1. gaseous ZrI⁺, triplet, cation of: zirconium monoiodide: ωB97X-D3(BJ) Zr–I distance 2.550 Å
2. *CH<sub>2</sub>CO → *CH<sub>2</sub>C + *O over Cu(111): RPBE//rev-vdW-DF2 (remark: not checked against measurements) reaction energy for separately adsorbed reactants and products 0.95 eV
3. titanium at the Σ3 (111) coherent twin boundary with a [1-10] tilt axis in fcc rhodium, dopant on Rh site, 1.33 dopant atoms/nm²: DFT (r2SCAN) smallest distance between an titanium atom and any rhodium atom 2.66 Å, net atomic charge of the Ti solute from Bader analysis 1.55 e, increase in normal expansion over the pure, solute-free grain boundary 0.01 Å
4. atomic Al adsorbed on Al/Ni-terminated NiAl(110) precovered with 12.2 Al per nm², cell cross-section 1.64 nm^2: optB88-vdW//rev-vdW-DF2 (remark: the same calculation in rev-vdW-DF2 missed its lab check on clean surfaces; the surface itself rearranges) formation energy relative to the Al bulk phase -0.25 eV